- Ni5 Pt3 (R-3m), at 2.5 gigapascals: PBEsol+DMFT largest persistent d-electron local moment in the paramagnet 0.460 Bohr magnetons, max. instantaneous d moment 1.060 Bohr magnetons, quasiparticle mass enhancement 2.301
- Al1 Ga2 In3 P6 (Pm), at 6 gigapascals: HSE06@PBE computed direct band gap 2.004 eV
- InSiS3 (P-31m): HSE06+D3 computed bandgap 2.33 eV
- ordered CdAs0.75P1.25 (P1): revM06 computed direct band gap 3.521 eV
- SrNbF6 (Fm-3m), -3.6% uniaxial strain along [110]: r2SCAN meta-GGA atomic volume 21.1 Å³ per atom
- Pb3 S4 Sn1 (Cmmm), at the lattice parameters of Pb3SnSe4: HSE06 hybrid DFT computed bandgap 0.79 eV
- Cr3Si-type trimolybdenum silicide, -3% strain applied along the [001] axis: r2SCAN meta-GGA (remark: doubtful) N(E) within ~0.2 eV of E_F 0.466 states/eV per atom
- Ga2Al4As5P (P3m1): GW (G₀W₀@HSE06) computed direct band gap 2.298 eV, median of the optical transition energies 5.593 eV
- Cr1 Hf1 N2 W2 (P4mm), at the lattice parameters of TiW2CrN2: DFT (PBEsol) N(E) within ~0.2 eV of E_F 0.302 states/eV per atom
- Sc2PdGa2 (Amm2), on the lattice of Sc2NiGa2: r2SCAN meta-GGA N(E) within ~0.2 eV of E_F 0.600 states/eV per atom
- C15 HfFe2: PET-OMat-S (machine-learned potential) shear modulus (VRH average) 66.10 GPa, isotropic Young's modulus in the Voigt–Reuss–Hill (VRH) scheme 166.2 GPa, C11 187.2 GPa, C12 77.48 GPa, C44 74.87 GPa, isotropic Poisson ratio (VRH) 0.257
- Ga1 N2 Ni1 Ti4 (P-6m2): PET-OMat-S (machine-learned potential) formation energy from the elements -1.13 eV per atom
- Ge4 H8 N2 S2 (C2/c): rVV10 electron band mass 0.60 m0
- Ga2 Ni1 Zr6 (P-62m): GAM formation energy from the elements -0.43 eV per atom
- Au4 Hf1 Sc1 Si2 (Amm2), (001) in-plane biaxial strain of -2.4%, no out-of-plane cell relaxation: HSE12s+SOC N(E) within ~0.2 eV of E_F 0.212 states/eV per atom
- Fe2 O9 Sr3 Ti1 (P4/mmm), -1.6% strain applied along the [110] axis: PET-OMat-S (machine-learned potential) strain energy E_s 2.217 meV/atom, stress along the uniaxial loading direction (positive for tension) -3.747 GPa